According to HSE06 on r2SCAN geometries, an In atom (bonded to 6 O; to 5 O without the defect; 2.65 Å from the defect) at interstitial H (charge +1; as a hydroxyl; nearest metals In at 2.5 Å, In at 2.7 Å, In at 2.8 Å, In at 2.8 Å and In at 2.9 Å) in amorphous In-Zn oxide (In:Zn = 5:1) (remark: such values missed their lab check, which had only other elements; a learned potential made the glass) has a quadrupole coupling C_Q of ¹¹⁵In of -311 MHz.